Computed values

r2SCAN on HSE06 geometries predicts that a vacancy on the oxygen sublattice next to silicon substituting for zirconium in monoclinic zirconium oxide (charge -1, spin 1/2, on the O site with 3 Zr at a mean 2.09 Å, about C1 symmetry, nucleus: Zr with 6 O at 2.03 to 2.20 Å, 3.45 Å from the atom with the most spin) (remark: the isotropic part is numerically unsure by about 3 MHz; the isotropic part lacks core polarization; in a test radical the isotropic part was over 25% off the all-electron value) has an isotropic hyperfine parameter a for zirconium-91 of -8.14 MHz.